Simulation summary

1. PrRe4Si2 [Cmmm, orthorhombic], wavelength: 633, thickness: 10: DFT (PBEsol) CIELAB b* -6, chroma in the L*a*b* color space 6, α_sol (flat surface) 50 %, daylight transmittance at a film thickness of 10 nm 29 %, width of the photon-energy interval showing hyperbolic behaviour 0.00 eV, reflectivity difference ΔR between polarisations at λ = 633 nm 3 points
2. Ge2Te3 [C2], temperature: 300: Boltzmann equation in r²SCAN+D4 isotropic average of the lattice thermal conductivity tensor at room temperature (Boltzmann transport, r2SCAN meta-GGA) 0.48 W m⁻¹ K⁻¹, smallest principal value of the lattice thermal conductivity tensor at room temperature from the Boltzmann transport equation with r²SCAN 0.34 W m⁻¹ K⁻¹, r2SCAN+rVV10 anisotropy ratio (max/min) of the lattice thermal conductivity at room temperature 1.69, average frequency-normalised phonon broadening at room temperature from r2SCAN including dispersion interactions 2.7 %, wave-like tunneling fraction of the lattice thermal conductivity at room temperature from the Boltzmann transport equation with r2SCAN 13.00 %
3. MnGaAl [Amm2, orthorhombic], (0 1 1) facet: DFT (r2SCAN) surface energy σ 1.5 J/m^2
4. ScTi3N4 [Cmmm, orthorhombic]: r²SCAN, quasi-harmonic to first order αV/3 at room temperature (r2SCAN) 7.3 10⁻⁶/K, r2SCAN average linear TEC in the range 300–1000 K 8.94 10⁻⁶/K, thermodynamic Gruneisen parameter γth at room temperature from the r2SCAN meta-GGA 1.86, (∂P/∂T)_V at room temperature (r2SCAN) 5.82 MPa/K
5. Na2FeAlSi4O12 [C2, monoclinic]: r²SCAN+U largest d33 over all crystal orientations 0.5 pC/N, maximum longitudinal piezoelectric stress coefficient 0.08 C/m², maximum e31,f 0.13 C/m², hydrostatic piezoelectric coefficient dh 0.1 pC/N, minimum principal converse piezoelectric coefficient d with the field along the polar axis -0.2 pC/N, highest piezoelectric charge constant in shear 1.65 pC/N
6. Sm6OsO12 [R-3, rhombohedral]: DFT (r2SCAN) (remark: 4f levels left out) calculated lowest direct bandgap 0.29 eV
7. Cu2CdSiS4 [I-42m], (001) surface: DFT (r2SCAN) (remark: may be polar) surface energy σ 1.3 J/m^2
8. Hf3Al2 [P42/mnm], (221) surface: DFT (r2SCAN) work function Φ 3.9 eV
9. Zr4Co2In5 [P2/m, monoclinic]: DFT (PBEsol) shear modulus G 59 GPa, Young's modulus E 148 GPa
10. Fe11O12 [P-1]: r²SCAN+U, with HSE06's ε∞ highest zone-centre phonon wavenumber with the longitudinal-optical (LO) correction 607 cm^-1, Δn(0) 0.807
11. La3Ta2N6 [I4/mmm, tetragonal]: DFT (r2SCAN) r2SCAN plasma frequency 2.83 eV, r2SCAN resistivity of a square wire of width 8 nm at room temperature 49.6 μΩ-cm, Ziman resistivity ρe-ph at T = 77 K (r²SCAN) 5.67 μΩ-cm, Drude mean free time of electrons at room temperature from the r2SCAN functional 11.9 fs, r2SCAN relative temperature coefficient of the electron-phonon resistivity, d(ln ρ)/dT, at room temperature 0.423 % per K, maximum-to-minimum directional resistivity ratio from the r²SCAN functional 111.27
12. ruthenium tetraphosphide [P2_1/c, monoclinic]: DFT (r2SCAN) magnetic moment per atom 0.0 μ_B/atom
13. Zr2TiO6 [P4_2/mnm, tetragonal]: DFT (r2SCAN) electronic contribution to the dielectric constant 5.34, min. optical phonon freq. (Γ point) 69 cm^-1, highest zone-centre phonon wavenumber with the longitudinal-optical (LO) correction 790 cm^-1, average frequency of the IR-active modes 119 cm^-1
14. Ag2In2SeS3 [C2, monoclinic]: perturbation theory (r²SCAN) ε_inf specified in the AMSET settings 7.0
15. Cu2BeSnTe4 [I-4, tetragonal]: AMSET without the carriers' screening of phonons (r²SCAN's bands fitted to HSE06's, with spin-orbit coupling) hole mobility at 600 K (AMSET) 154 cm² V⁻¹ s⁻¹, AMSET power factor S²σ at optimal hole doping at 600 K 38.0 μW/(cm K²), Seebeck coefficient calculated with AMSET at 600 K and a hole concentration of 10¹⁹ cm⁻³ 347 μV K⁻¹, figure of merit zT at 600 K and optimal hole doping, using an assumed value of κl 1.14, AMSET hole mobility along the second-best axis at 600 K 148 cm² V⁻¹ s⁻¹, inverse hole lifetime due to polar phonons in the impurity-free crystal at 600 K 21.4 per ps
16. Zr2V3Ni [P63/mmc]: DFT (LDA) spin-fluctuation repulsion parameter μₛ 0.31
17. Sc2In4O9 [P-3c1]: DFT (r2SCAN) V/N 12 Å³ per atom
18. KAsTeO6 [P312]: Boltzmann equation in r²SCAN wave-like tunneling fraction of the lattice thermal conductivity at room temperature from the Boltzmann transport equation with r2SCAN 1.98 %, r2SCAN Boltzmann-transport lattice thermal conductivity anisotropy (highest/lowest direction) at room temperature 7.36, smallest principal value of the lattice thermal conductivity tensor at room temperature from the Boltzmann transport equation with r²SCAN 1.53 W m⁻¹ K⁻¹, r2SCAN BTE mode-averaged phonon linewidth normalized by frequency at room temperature 1.25 %, directionally averaged lattice contribution to the thermal conductivity at room temperature (DFT, r2SCAN) 8.03 W m⁻¹ K⁻¹
19. Sr2Cu3O5 [Cmmm, orthorhombic]: r²SCAN+U formation enthalpy -1.7 eV atom⁻¹
20. Sr3Ge2O7 [I4/mmm, tetragonal]: hybrid DFT (HSE06) calculated electronic band gap 3.4 eV
21. TiNi3Al2 [P-3m1, trigonal]: DFT (r2SCAN) crystallographic density Dx 6.28 g cm⁻³, decomposition energy ΔEd (compound minus competing phases) 9 meV/atom, cohesive energy of the solid 4.94 eV atom⁻¹, DOS at the Fermi level 0.30 per eV per atom
22. CuCd2GaTe4 [I-4, tetragonal], temperature: 300: Boltzmann equation in r²SCAN+rVV10 isotropic average of the lattice thermal conductivity tensor at room temperature (Boltzmann transport, r2SCAN meta-GGA) 4.64 W m⁻¹ K⁻¹, smallest principal value of the lattice thermal conductivity tensor at room temperature from the Boltzmann transport equation with r²SCAN 4.34 W m⁻¹ K⁻¹, r2SCAN Boltzmann-transport lattice thermal conductivity anisotropy (highest/lowest direction) at room temperature 1.11, average frequency-normalised phonon broadening at room temperature from r2SCAN including dispersion interactions 1.8 %
23. carbonyl sulphide [R3m, rhombohedral]: HSE06+D3 V/N 22 Å³ per atom
24. Ca2CoTaO6 [P2_1/m, monoclinic]: DFT (PBEsol) shear modulus G 102 GPa, Young's modulus E 259 GPa